First-principles data

compound & symmetry & system & functional & remark & result \\
\hline
4H-SiC & - & C-site S paired with Si-site vanadium, 4H polytype, charge +1, spin 1, on the quasi-cubic site of C and the quasi-cubic site of Si, about C3v symmetry, nucleus: V with 4 C at 1.98 to 2.48 Å and 1 S at 2.31 Å, part of the defect and with the most spin & PBEsol on HSE06 geometries & not checked against measurements & CQ(⁵¹V) -3.42 MHz \\
rutile GeO2 & - & Ge-site vanadium, charge 0, spin 1/2, about D2h symmetry, nucleus: V with 6 O at 1.91 to 1.92 Å, part of the defect and with the most spin & HSE & not checked against measurements & CQ(⁵¹V) -10.9 MHz; asymmetry of the EFG tensor 0.27 \\
monoclinic ZrO2 & - & Zr-site vanadium, charge -2, spin 3/2, about C1 symmetry, nucleus: V with 6 O at 2.05 to 2.30 Å, part of the defect and with the most spin & HSE & not checked against measurements & CQ(⁵¹V) 1.11 MHz; asymmetry of the EFG tensor 0.60 \\
alpha-Al2O3 & R-3c & Al-site vanadium, charge 0, spin 1, about C3 symmetry, nucleus: V with 6 O at 1.94 to 2.03 Å, part of the defect and with the most spin & HSE & not checked against measurements & CQ(⁵¹V) -9.13 MHz; asymmetry of the EFG tensor 0.00 \\